Simulation summary

DFT-r2SCAN gives C14 YMg2 (P6_3/mmc) a net magnetic moment of 0.00 μB per atom.